[HSE06 on r²SCAN geometries] a-Ga₂O₃, O atom (bonded to 3 Ga; 3.43 Å from the defect) at interstitial H (charge +1; as a hydroxyl; nearest metals Ga at 2.3 Å, Ga at 2.4 Å, Ga at 2.4 Å, Ga at 2.8 Å and Ga at 3.0 Å) (remark: such values missed their lab check; a learned potential made the glass): quadrupole coupling C_Q of ¹⁷O = 4.57 MHz
[ωB97M-V without VV10//ωB97X-D3(BJ)] gaseous Ta(vinyl)Cl4, name: tetrachloro(vinyl)tantalum (remark: not checked against measurements): mean static electronic polarizability = 19.0 Å³
[LAK] oxygen vacancy in a metal-insulator-metal structure with amorphous Al₂O₃ and Pt(111) electrodes, 2.3 Å from the outermost atomic plane of the electrode at interface 1, coordinated by 2 Al and 1 Pt, 9.9×10¹³ cm⁻² (remark: one site in one model; only metastable here; run without spin): number of Bader electrons that the electrode gains from the defect = 1.18
[r²SCAN on HSE06 geometries] 4H-SiC (P63mc), interstitial N, 4H polytype, charge 0, spin 1/2, about Cs symmetry, nucleus: C with 4 Si at 1.84 to 1.89 Å, 3.83 Å from the atom with the most spin: net spin on the atom (in its Voronoi cell) = 0.016 electrons